compound & symmetry & system & method & remark & result \\
\hline
Pb2S3SeZn2 & No. 6 & - & hybrid DFT (HSE06) & - & minimum optical phonon frequency ω_min at the Γ point (imaginary modes negative) 43.12 1/cm \\
In3AlS6 & Cm & +1.2% shear strain between [100] and [010] & r2SCAN+D3(BJ) & doubtful: the cells may differ in a second way, such as a distortion that only some of them made, so their differences needn't come from the stated change & minimum optical phonon frequency ω_min at the Γ point (imaginary modes negative) 20.81 1/cm \\
NaICl6 & R-3 & - & PET-MAD-S 1.6+D3(BJ) (machine-learned potential) & - & minimum optical phonon frequency ω_min at the Γ point (imaginary modes negative) 77.60 1/cm \\
NbPt & Pmma & +1.6% uniaxial strain along [001], other dimensions held & SevenNet-0 (machine-learned potential) & - & minimum optical phonon frequency ω_min at the Γ point (imaginary modes negative) 62.48 1/cm \\
GaAl3SbAs3 & R3m & -3.6% uniaxial strain along [1-100] & PET-OMAD-S (machine-learned potential) & - & minimum optical phonon frequency ω_min at the Γ point (imaginary modes negative) 42.25 1/cm \\
ferruccite (BF4Na) & - & at p = 3 GPa & DFT (r2SCAN) & - & minimum optical phonon frequency ω_min at the Γ point (imaginary modes negative) 34.38 1/cm \\
AlN & - & +1% [0001] uniaxial strain, lateral dimensions fixed & MEAM (force field) & - & minimum optical phonon frequency ω_min at the Γ point (imaginary modes negative) 189.2 1/cm \\
Co4HfNbSi4 & No. 65 & +1.6% strain applied along the [100] axis & hybrid DFT (HSE06) & - & minimum optical phonon frequency ω_min at the Γ point (imaginary modes negative) 119.7 1/cm \\
CoPt2NiSi2 & R3m & -0.75% biaxial strain in the (0001) plane & DFT (PBEsol) & - & minimum optical phonon frequency ω_min at the Γ point (imaginary modes negative) 107.0 1/cm \\
Br2I3InK4 & No. 12 & +3% [010] uniaxial strain, lateral dimensions fixed & DFT (PBEsol) & - & minimum optical phonon frequency ω_min at the Γ point (imaginary modes negative) 13.64 1/cm; ε_∞ (isotropic average) 3.442; orientationally averaged refractive index in the long-wavelength limit 1.855 \\
As2MoSi2Ta & No. 99 & - & PET-OMAD-S (machine-learned potential) & - & minimum optical phonon frequency ω_min at the Γ point (imaginary modes negative) 114.7 1/cm \\
Mg6S3Se2Te & No. 1 & - & DFT (r2SCAN) & - & minimum optical phonon frequency ω_min at the Γ point (imaginary modes negative) 61.67 1/cm; ε_∞ (isotropic average) 4.191; orientationally averaged refractive index in the long-wavelength limit 2.047 \\
Cd4MgO5 & No. 82 & -0.75% strain applied along the [001] axis & DFT (r2SCAN) & - & minimum optical phonon frequency ω_min at the Γ point (imaginary modes negative) 80.20 1/cm \\
CuHfRuSi2 & No. 119 & - & hybrid DFT (HSE06) & - & minimum optical phonon frequency ω_min at the Γ point (imaginary modes negative) 116.0 1/cm \\
As2NbO10Ta & No. 38 & at the lattice parameters of TaNbV2O10 & DFT (r2SCAN) & - & minimum optical phonon frequency ω_min at the Γ point (imaginary modes negative) 78.78 1/cm; ε_∞ (isotropic average) 3.581; orientationally averaged refractive index in the long-wavelength limit 1.892 \\
Ag2O6SiTe & No. 146 & - & hybrid DFT (HSE06) & - & minimum optical phonon frequency ω_min at the Γ point (imaginary modes negative) 79.40 1/cm \\